Calculated properties

harmonic transition-state theory on RPBE//rev-vdW-DF2 run on surface decomposition of AlFI2* to AlI2* + F* on the Al termination of Al3Ta(110) finished: log10 of the forward rate constant in s⁻¹ at 200 °C = 6.1, log10 of the forward rate constant in s⁻¹ at 300 °C = 7.3, log10 of the forward rate constant in s⁻¹ at 400 °C = 8.2, log10 of the reverse reaction rate per site in s⁻¹ at unit coverages and 300 °C = 11.9, log₁₀ of the surface reaction probability per collision from the gas phase at 300 °C = 0.0
HSE06 on r2SCAN+rVV10 geometries run on unsupported (011) nanosheet comprising 4 cationic layers of orthorhombic Pca21-ZrO2, c as the polar axis, 1 O²⁻ taken from the negative surface and placed on the positive one per 1×2 cell of area 76 Å², polarity that of the as-cut slab (remark: not checked against measurements; the film left that phase as it relaxed, and what it became depends on the search) finished: slab energy in excess of the bulk crystal divided by the total area of both surfaces = 1.299 J m-2, E − E(bulk monoclinic P21/c) = 829.8 meV per cation, difference in vacuum energy level, positively poled face minus negatively poled face = 0.78 eV
DFT-r2SCAN run on Si dangling bond (backed by one Ge, one O and one Si) with added CH3 near the interface of HfO2/SiO2 on Si0.75Ge0.25(001) strained to Si, 0.6 Å beneath interface 1 in Si0.75Ge0.25, upper (001) Si0.75Ge0.25–SiO2 interface (remark: one site in one model; the site was built around H, so may be tight; a lower structure may be missing; not checked against measurements) finished: binding energy of CH3 at the defect relative to a free CH3 radical (positive if bound), same charge 0 before and after = 2.72 eV, binding energy (positive if bound) relative to a free CH3 radical (Fermi level at the VBM of Si0.75Ge0.25) = 2.72 eV, binding energy (positive if bound) relative to a free CH3 radical (Fermi level at mid-gap of Si0.75Ge0.25) = 2.72 eV, binding energy (positive if bound) relative to a free CH3 radical (Fermi level at the CBM of Si0.75Ge0.25) = 2.72 eV
a collision-limit estimate on PBE0-D3(BJ) with Lindemann falloff run on gas-phase reaction RhF5 → RhF4 + F (remark: not checked against measurements) finished: log10 of an upper bound on the rate constant in s⁻¹ at 300 °C, in 100 Pa of N2 = 1.3
r2SCAN+rVV10 run on AlMe3 adsorbed on chlorinated monoclinic HfO2(-111), with 2.3 terminal Cl and 6.9 bridging Cl per nm², molecularly adsorbed at 0.76 per nm² (remark: not checked against measurements) finished: ΔE_ads relative to ½ Al2(CH3)6(g) = -0.05 eV
DFT-r2SCAN run on a-InGaZnO4, metal with a share of the trapped electrons at an O vacancy holding one H (charge -1; with two electrons trapped on metals) (remark: such values missed their lab check; a learned potential made the glass; some sites may ionize in a larger cell; some sites include a lasting rearrangement of the glass; most sites are probably less stable than at charge +1) finished: site-averaged magnitude of the ⁶⁷Zn NMR quadrupolar coupling C_Q (19 such Zn sites) = 21.7 MHz, ⁶⁷Zn NMR quadrupolar coupling magnitude abs(C_Q), lowest of 19 Zn sites = 9.0 MHz, largest absolute ⁶⁷Zn quadrupole coupling constant C_Q among 19 sites occupied by Zn = 48.1 MHz, ⁶⁷Zn C_Q magnitude std. dev. (1σ, 19 Zn sites) = 10.3 MHz, size of the quadrupole coupling C_Q of ⁶⁷Zn (mean over the 3 sites where it's bonded to 2 O and 1 H) = 29.5 MHz, size of the quadrupole coupling C_Q of ⁶⁷Zn (mean over the 12 sites where it's bonded to 3 O) = 20.0 MHz
DFT-HSE06 run on interstitial H in amorphous In-Zn oxide (In:Zn = 2:1), 168-atom sample no. 6, Fermi level at the conduction band minimum, against ½H2 (remark: a learned potential made the glass; the activation energy is too high, to judge by measurements) finished: formation energy of the most stable site plus percolation barrier for migration, charge +1 = -0.19 eV
DD-PBE0 on HSE06 geometries run on alpha-quartz SiO2 [P3221], B on Si's site, charge 0, spin 1/2, about C1 symmetry finished: total boron spin population = 0.00 electrons, total oxygen spin population = 1.00 electrons, total silicon spin population = 0.00 electrons
harmonic transition-state theory on RPBE//rev-vdW-DF2 run on MoO2Br2* → MoO2Br* + Br* on Mo(110) precovered with 3.6 C2H5/nm², slab cell with a surface area of 1.12 nm² (remark: the barrier may be too high, as the path starts above the reactants' lowest state; the saddle has no imaginary mode on a rigid slab; the layer rearranges into a higher form than its reference, and a lower one may exist; may be too fast, as any rise to the separated fragments isn't counted) finished: log10(reaction probability per collision from the gas) at 300 °C, site blocking by the layer ignored = 0.0
r2SCAN with half a core hole run on amorphous mixed oxide of indium, gallium and zinc in the atomic proportions 2:1:2, O atom (of a hydroxyl; neighbours In at 2.12 Å (which has 6 O), Zn at 2.15 Å (5 O), In at 2.34 Å (6 O); H at 1.005 Å; 1.0 Å from the defect) at interstitial H (charge +1; as a hydroxyl; nearest metals In at 2.5 Å, In at 2.7 Å, In at 2.8 Å, Zn at 2.8 Å and In at 2.9 Å) (remark: such values missed their lab check; a learned potential made the glass; includes a lasting rearrangement of the glass) finished: change in oxygen K-edge X-ray absorption onset energy from that of the same atom without the defect = 1.65 eV, ΔE_centroid (O K-edge XAS, relative to the same atom without the defect) = 1.85 eV
optB88-vdW//rev-vdW-DF2 run on (CH3)3CNH2(ads) → CH3C(CH3)CH3(ads) + NH2(ads) on ε-TaN(10-11) (N termination) (remark: the same calculation in rev-vdW-DF2 missed its lab check; further bonds break past the saddle) finished: forward activation barrier from the adsorbed reactant = 1.13 eV, transition-state energy referenced to the vapour-phase reactant = -0.94 eV
RPBE run on Ti substituting for Sc at the Σ3 (112)[1-10] symmetric tilt grain boundary in L12 Al3Sc, one solute atom per 1.64 nm² (remark: not checked against measurements; the cut leaves faces that lie above the crystal's plain ones) finished: solute-induced change in the work of separation per solute atom in the Rice-Wang model, lowest-energy site on either fracture surface (negative = embrittling) = 0.10 eV
r2SCAN-D4//PBE0-D3(BJ) run on gas-phase reaction CrBr2 → CrBr + Br finished: bond dissociation enthalpy at 298 K = 311.6 kJ mol⁻¹
harmonic transition-state theory on RPBE//rev-vdW-DF2 run on elementary step CH3N(CH)CH3* → N(CH3)2* + CH* on NiAl(110) with mixed Al/Ni termination finished: log10 of the forward rate constant in s⁻¹ at 200 °C = 6.8, log10 of the forward rate constant in s⁻¹ at 300 °C = 8.0, log10 of the forward rate constant in s⁻¹ at 400 °C = 9.0, log10 of the reverse reaction rate per site in s⁻¹ at unit coverages and 300 °C = 6.3
DFT-HSE06 run on HfZrO4 [Pc], Ga on Hf's site, polar orthorhombic phase, Hf and Zr in alternate (001) planes, charge 0, spin 1/2, about C1 symmetry, nucleus: Zr with 7 O at 2.01 to 2.36 Å, 2.36 Å from the atom with the most spin (remark: a lower, rearranged state exists; the isotropic part is numerically unsure by about 3 MHz; the isotropic part lacks core polarization) finished: isotropic hyperfine parameter a for zirconium-91 = 6.24 MHz
ωB97M-V without VV10//ωB97X-D3(BJ) run on gaseous Se(OEt), name: ethoxoselenium finished: dipole moment μ = 1.74 D